First-principles data

| Compound | Space group | System | Functional | As–H–Be bond angle [degrees] |
|---|---|---|---|---|
| zincblende AlAs | F4̄3m | pair made of aluminum-site beryllium and hydrogen at an interstitial site (Be_{Al}–Hᵢ), charge 0, C3v symmetry, atom: the defect's H, with 1 As and 1 Be as neighbours | r2SCAN | 179 |